First-principles data

v2-sregTM gives the GaNiPt4 (010) surface (space group No. 65) (11.1-Å-thick slab) a calculated energy gap of 0.00 eV.